gaseous MoF4(OH), name: tetrafluoro(hydroxo)molybdenum; PBE0-D3(BJ)//ωB97X-D3(BJ) (remark: not checked against measurements); vertical ionization energy 10.09 eV; vertical electron affinity 2.20 eV; adiabatic electron affinity 2.83 eV; anion vertical detachment energy 3.45 eV
gaseous BMe2(SiCl3), name: dimethyl(trichlorosilyl)borane; PBE0-D3(BJ)//ωB97X-D3(BJ) (remark: not checked against measurements); vertical ionization energy 9.80 eV; adiabatic ionization energy 8.95 eV; vertical electron affinity 0.50 eV; adiabatic electron affinity 1.13 eV; anion vertical detachment energy 1.65 eV